Computed values

formula, symmetry, case, functional, cell volume per atom [Å³/atom]
tetragonal InGaAl₂N₄, P4̄2m, -, DFT-PBE, 12.1
cubic AlBiO₃, -, at 10 GPa, PET-OMat-S+D3(BJ) (machine-learned potential), 10.2